DFT results

crystal	symmetry	case	theory	remark	result
Si(OEt)4 adsorbed on bare α-Al2O3(0001)	-	0.73 intact molecules per nm²	r²SCAN+rVV10	-	net charge of the adsorbed species by Bader partitioning -0.03 e; vacuum level shift ΔE_vac due to adsorption -1.10 eV
bare CoSi2(111), ending in a Si-Co-Si trilayer	-	C atom (in C4F5; bonded to 2 F and C, and to Si of the surface; one of 2 alike) of reacted hexafluorobutadiene (split into C4F5 (on Co and Si) and F (on Si)), coverage 0.91 per nm²	r²SCAN ΔSCF on r²SCAN+rVV10 geometries	not checked against measurements; other products may be lower	ΔBE(C 1s) vs. C bonded to 2 F and C in C₄F₆(g) after adding Φ of the adsorbate-free surface -3.49 eV; initial-state contribution to the C 1s core-level shift relative to C bonded to 2 F and C in gas-phase C₄F₆ (work function of the adsorbate-free surface added) -0.91 eV; final-state effect on the carbon 1s core-level shift from carbon bonded to 2 F and another C in an isolated C₄F₆ molecule after vacuum-level alignment with the adsorbate-free surface's work function -2.58 eV
dissociation of adsorbed Ru(cyclo[C(CH₂)CHCHCHCH]) into Ru* and cyclo[C(CH₂)CHCHCHCH]* on Ru(0001)	-	-	optB88-vdW//rev-vdW-DF2	this method puts whole depositions too far uphill	ΔE_r (each adsorbed species calculated separately) -0.52 eV
the reaction MoO(acac)* → MoO* + acac* on Mo(321)	-	acac: acetylacetonate	rev-vdW-DF2	this method puts whole depositions too far uphill	ΔE_r (each adsorbed species calculated separately) 0.17 eV
beta-Ga₂O₃	-	As_{Ga}, octahedral Ga position, charge q = 0, defect density 1e20 cm⁻³	HSE06 (partly with r²SCAN force constants) + T-matrix and Boltzmann transport	the same calculation in r2SCAN missed its lab check	average phonon-defect scattering rate at 1.5 THz due to force-constant changes only 0.82 ns⁻¹; average phonon-defect scattering rate at 2 THz due to force-constant changes only 4.0 ns⁻¹; average phonon-defect scattering rate at 3 THz due to force-constant changes only 36 ns⁻¹; average phonon-defect scattering rate at 4 THz due to force-constant changes only 60 ns⁻¹; average phonon-defect scattering rate at 6 THz due to force-constant changes only 57 ns⁻¹
a-SiO₂ with OH coverage of 4.1 nm⁻²	-	surface O atom (bonded to 2 Si, and to Zr of the adsorbate; 1.2 Å below the adsorbate-free surface's top heavy atom; one of 2 alike) beside intact adsorbed Zr(NMe2)4, θ = 0.69 nm⁻²	HSE06 ΔSCF on r²SCAN+rVV10 geometries	its lab check passed, but had no case like this; one small patch, and a learned potential made the glass; the surface is metastable, as it has a lower form; at best metastable, as a reacted form is lower	O 1s binding energy (referenced to the vacuum level of the adsorbate-free surface, calibrated to one measured line) 537.53 eV; O 1s BE shift from the substrate signal -0.64 eV
reaction Al(CH3CH(CH2)CH3)2(CH3O)* → Al(CH3CH(CH2)CH3)2* + CH3O* on Al-terminated Al3Ta(110)	-	-	optB88-vdW//rev-vdW-DF2	this method puts whole depositions too far uphill; a bond is so stretched that an adsorbate may be little more than its pieces	ΔE_r (each adsorbed species calculated separately) 0.63 eV
Y-doped tetragonal (P42/nmc) ZrO₂ with Y on 18.8% of cation sites and compensating vacancies on 4.69% of O sites	-	stress-free, Zr₂₆Y₆O₆₁ SQS supercell, one configuration	HSE	the tetragonal cell is distorted, and is tetragonal only on average; nearer to cubic than to tetragonal	mean electronic dielectric constant 4.50
amorphous phase of In-Ga-Zn-O with 4:2:3 cation stoichiometry	-	O atom (bonded to 3 Ga and 1 Zn; 3.55 Å from the defect) at interstitial H (charge +1; as a hydroxyl; nearest metals Ga at 2.3 Å, Zn at 2.4 Å, Ga at 2.8 Å, In at 3.1 Å and Zn at 3.2 Å)	HSE06 on r²SCAN geometries	such values missed their lab check; a learned potential made the glass	oxygen-17 quadrupolar coupling C_Q -2.33 MHz
ferroelectric LiTaO3	R3c	Mg on Li's site	DD-RSH-CAM	-	nearest-neighbour distance d_NN of Mg (neighbour: O), charge +1 2.04 Å; distance of the Mg atom from the lattice site, charge +1 0.09 Å; nearest-neighbour distance d_NN of Mg (neighbour: O), charge 0 2.01 Å; distance of the Mg atom from the lattice site, charge 0 0.09 Å
Nb on Hf's site in a stack of monoclinic HfO₂(010) between TiN(001) electrodes	-	interface 1, m-HfO₂ side, 3.1 Å from the electrode's surface plane, site bonded to 7 O, 9.4×10¹³ /cm²	GGA-PBEsol	one site in one model; includes another atom's leaving its site; includes a wider rearrangement of the stack; another form of the defect shifts it differently; only its sign was checked against measurements	shift in electron barrier height (positive if the EWF increases) 0.08 eV
amorphous HfO₂ with 6.7×10¹⁴ OH/cm²	-	reaction Hf(NMe2)4 → HfC8H24N4(H)* (in which the surface's O-H bond parts, with what it took from the surface in brackets; Hf(NMe2)4 = tetrakis(dimethylamido)hafnium) at a full inhibitor layer of acetylacetone (enol) (bound by Hacac + OH* → C5H7O2* + H2O; 3.3 per nm²), less one molecule per cell,, 1.19 nm² supercell, gas pressure 10 Pa	transition-state theory on ωB97M-V//r²SCAN+rVV10	not checked against measurements; from a constrained structure, not a true saddle; one patch of a glass that a learned potential made; the top may be a constrained point on the way into the layer; with estimated vibrations	Arrhenius activation energy for reaction from the adsorbed state (250 °C) 0.38 eV; decadic logarithm of the rate coefficient in s⁻¹ for reaction out of the adsorbed state at 250 °C 5.1; log k_b (base 10, backward reaction, s⁻¹) at 250 °C 11.5; log10 of the site-normalized forward reaction rate in s⁻¹ at 250 °C, treating the reaction as irreversible -2.7
clean Si(001)-2×1 with one C atom at the nearest top-layer site of the same type, not bonded to the site	-	reaction SiH2Cl2(g) → SiHCl2* + H* (dissociative adsorption) at the two atoms of one dimer (bare Si and bare Si), 2.36 nm² simulation cell	r²SCAN+rVV10	-	zero-point energy correction to the activation energy from the adsorbed state -0.02 eV; zero-point energy correction to the transition-state energy relative to the separated reactants -0.01 eV; ZPE contribution to the adsorption energy of the precursor state before reaction 0.01 eV; zero-point energy correction to the reaction energy from the separated reactants to the product 0.02 eV
a free-standing (001) film of 6 cation layers cut from tetragonal (P42/nmc) ZrO2	-	indexed on a 3.6 × 3.6 × 5.2 Å cell, with 2 × (O replaced by 2 F) on each face per 26 Å² cell	PBEsol on r²SCAN+rVV10 geometries	not checked against measurements; it may have no barrier to the lower form; only metastable	E_surf (mean of both faces, relative to the crystal and free HF and H2O at 0 K) -0.80 J m⁻²; relative energy (references: monoclinic P21/c bulk, free HF and free H₂O, 0 K) -135.9 meV per cation; oxygen-to-fluorine substitution energy of the bare film per O replaced by 2 F (reactant HF, byproduct H₂O, negative if favorable) -1.736 eV; magnitude of the vacuum potential step across the slab 0.03 eV
gas-phase dissociative ionization e⁻ + Hf(NMe2)3(OH) → Hf(NMe2)3 + OH⁺ + 2 e⁻	-	-	r²SCAN-D4//ωB97X-D3(BJ)	not checked against measurements	thermochemical onset at 0 K 18.62 eV
aqueous conversion of [Bi(NH2OH)(H2O)7]³⁺ (dodecahedral, singlet, ligand bound by 1 O on N, protonated at amine N) to [Bi(NH2OH)(H2O)6]³⁺ (capped trigonal prismatic, singlet, ligand bound by 1 O on N, protonated at amine N)	-	balanced by liquid water; ligand, in any protonation state: hydroxylamine	ωB97M-V/SMD//B3LYP-D4 with 12 explicit outer waters and a learned potential's vibrations	not checked against measurements; unsure by about 10 kJ/mol	change in standard Gibbs free energy at 25 °C 17.0 kJ mol⁻¹
YRu4Sn6	I-42m	r2SCAN structure	r²SCAN with spin–orbit coupling + Boltzmann transport with a constant mean free path	not checked against measurements	three-axis average of the transverse orbital MR at a field-mean free path product of 100 T nm 1.2 %; three-axis average of the transverse orbital MR at a field-mean free path product of 1000 T nm 39 %; orbital contribution to the longitudinal magnetoresistance at Bλ = 100 T nm, averaged over x, y and z 0.63 %; orbital contribution to the longitudinal magnetoresistance at Bλ = 1000 T nm, averaged over x, y and z 19 %
gaseous Ir(allyl)(CO)2	-	name: (allyl)dicarbonyliridium	ωB97M-V//ωB97X-D3(BJ)	-	weight of Ir-centered 5d orbitals in the vertical-ionization hole orbital 80 %; weight of Ir-centered 6s orbitals in the vertical-ionization hole orbital 15 %; RMS radius of the orbital vacated by vertical ionization 1.3 Å
amorphous Si3N4 with 4.3 NH2 and 4.3 NH per nm²	-	reaction NH2* + FC6H4NH2 → C6H5FN* + NH3, 1.16 nm² cell	rev-vdW-DF2//r²SCAN+rVV10	not checked against measurements; its edge-sharing tetrahedra may be unusually reactive; one patch of a glass that a learned potential made; the slab has a lower form	reaction energy with the products still adsorbed, referenced to the separated reactants -0.74 eV; E(separated products) − E(separated reactants) -0.24 eV; desorption energy of the gaseous by-product 0.49 eV
amorphous InGaZnO4	-	Zn atom (bonded to 5 O; 2.56 Å from the defect) at interstitial H (charge +1; as a hydroxyl; nearest metals Zn at 2.3 Å, In at 2.5 Å, Zn at 2.6 Å, Ga at 2.6 Å and Zn at 2.8 Å)	r²SCAN	such values missed their lab check; a learned potential made the glass	⁶⁷Zn quadrupole coupling constant (C_Q) -12.7 MHz; EFG asymmetry parameter η 0.72
the aqueous cleavage of the Si-O bond of Si(OSiH3)2(OH)-OH (a cluster model of SiO2) by HF2⁻	-	3 further explicit waters, etchant at 1 mol/L, associative path	LC-ωPBE-D3(BJ)/SMD//B3LYP-D4	this method missed its lab check	Gibbs free energy of activation ΔG‡ at 25 °C for the greatest climb from the reactants or any previously reached minimum 58.3 kJ mol⁻¹; per-bond log10 TST rate (rate in s⁻¹) for 1 M etchant at T = 25 °C 2.6
the reaction cyclo[C(CHCH)CCHCHCH]* → cyclo[C(CHC)CCHCHCH]* + H* on Rh(211)	-	-	harmonic transition-state theory on rev-vdW-DF2	this method missed its lab check on barriers	log10 of the forward rate constant in s⁻¹ at 200 °C 7.8; log10 of the forward rate constant in s⁻¹ at 300 °C 8.8; log10 of the forward rate constant in s⁻¹ at 400 °C 9.5; log10 of the reverse rate constant in s⁻¹ at 300 °C, per site at unit coverages 7.2
Ir(111) with adsorbed cyclo-C(CH)CHCHCHCH	-	-	RPBE//rev-vdW-DF2	the same calculation in rev-vdW-DF2 missed its lab check	formation energy relative to CH₄(g) and H₂(g) 7.53 eV
antipolar Pbca phase of HfO₂ with 6.25% Si substitution on the cation sublattice	-	epitaxially strained to the (111) plane of the polar phase at 0% biaxial strain, in its own lowest-energy orientation, single Hf₃₀Si₂O₆₄ SQS	r²SCAN+rVV10	-	effective number of nearest neighbors of Si 4.6; mean bond distance of Si to its bonded neighbours 1.763 Å; effective number of nearest neighbors of Hf 6.8; mean bond distance of Hf to its bonded neighbours 2.133 Å; effective number of nearest neighbors of O 3.2; mean bond distance of O to its bonded neighbours 2.089 Å